OH_ads → H_ads + O_ads on the (321) surface of molybdenum
functional: RPBE//rev-vdW-DF2
activation energy from the adsorbed reactant: 1.02 eV